{"formula": "PtCoO2(01-12) (R-3m)/YInO3(11-20) (P63cm) junction", "xc": "r2SCAN+rVV10", "remark": "this method failed a lab check: work of separation", "work of separation [J/m²]": 1.17}
{"formula": "Pm-3m Ni3Ge(100) on Pm-3m LaAlO3(100)", "xc": "r2SCAN+rVV10", "remark": "this method failed a lab check: work of separation", "work of separation [J/m²]": 2.04}